Simulation summary

Crystal & System & Method & Remark & Core-level Al 2p3/2 binding-energy shift (relative to the substrate's own line) [eV] \\
\hline
amorphous Al2O3 with 7.2 F per nm² & surface Al atom (bonded to 2 O and F, and to Cl of the adsorbate; 1.6 Å below the adsorbate-free surface's top heavy atom) beside reacted BCl3 (split into BCl2 (on O) and Cl (on Al)), coverage 0.90 per nm² & HSE06 ΔSCF on r2SCAN+rVV10 geometries & its lab check passed, but had no case like this; one small patch, and a learned potential made the glass; the surface is metastable, as it has a lower form; other products may be lower & 0.17 \\